Q: What does r2SCAN give for Sr₈Zn₂Ga in C2/m, No. 12?
A: The elastic modulus c11 is 26.7 GPa, the elastic modulus c12 is 10.5 GPa, the elastic modulus c13 is 11.8 GPa, the elastic modulus c22 is 32.4 GPa, the elastic modulus c23 is 12.1 GPa and the elastic modulus c33 is 32.0 GPa.

Task: estimate the r2SCAN result for Hf₃Cu₆Ga₅ in Immm, No. 71.
Answer: absorption cross section per unit volume of a small sphere in water from 400 to 700 nm 17 μm²/μm³ and absorption cross section per unit volume of a small sphere in water from 700 to 1350 nm 5.6 μm²/μm³

Q: What does r2SCAN give for Y₅Ni₂Au₂ in Cmce, No. 64?
A: The Y 4d electron count per atom (filled states) is 2.1, the centroid of the occupied Y 4d PDOS (E_F = 0) is -1.97 eV, the Ni 3d electron count per atom (filled states) is 8.9, the centroid of the occupied Ni 3d PDOS (E_F = 0) is -1.95 eV, the Au 5d electron count per atom (filled states) is 9.5 and the centroid of the occupied Au 5d PDOS (E_F = 0) is -5.16 eV.

Q: What does r2SCAN+rVV10 give for C₁₅H₁₈Cl₂O₃ in P1̄, No. 2?
A: The electron band mass is 4.00 m_0.

Q: What does r2SCAN+rVV10 give for Rb₂Au₂NpTe₄ in C2/m, No. 12?
A: The magnetization M is 0.00 Bohr magnetons per atom.

Task: estimate the r2SCAN result for MgB2S4O16 in C2/c.
Answer: electron effective mass along the b axis 0.59 m_0, electron effective mass m_e* at 8° to [101] 0.65 m_0 and electron effective mass m_e* at 5° to [101̄] 0.69 m_0

Task: estimate the r2SCAN result for EuHfSi₂O₇ in C2, No. 5.
Answer: average Bader volume per Eu atom 18.0 Å3, average Bader volume per Hf atom 10.3 Å3, average Bader volume per Si atom 2.8 Å3 and average Bader volume per O atom 15.2 Å3

Q: What does r2SCAN give for CaAgGa in C2/m, No. 12?
A: The formation energy from the elements is -0.44 eV/atom.

Q: What does r2SCAN+U give for KCdUCl₆ in P3̄1c, No. 163?
A: The V_zz(K) is -0.142 ×10²¹ V/m², the EFG asymmetry (K) is 0.00, the absolute value of eQV_zz/h at the potassium nucleus is 0.207 MHz, the frequency of the uppermost K NQR line is 0.103 MHz, the V_zz(Cd) is -0.184 ×10²¹ V/m² and the EFG asymmetry (Cd) is 0.00.

Task: estimate the r2SCAN result for FeRh9Ga2 in P4/mmm.
Answer: formation energy from the elements -0.23 eV/atom

Task: estimate the r2SCAN result for YRuIr₂B in P4/mmm, No. 123.
Answer: shear modulus μ 135 GPa, Young's modulus 338 GPa, Poisson's ratio 0.25, density 13.2 g/cm³, bulk modulus B 229 GPa and universal anisotropy index (5G_V/G_R + K_V/K_R − 6) 0.27

Q: What does r2SCAN give for Ca₂BeN₂ in I4/mmm, No. 139?
A: The mean atomic volume is 14.4 Å³/atom.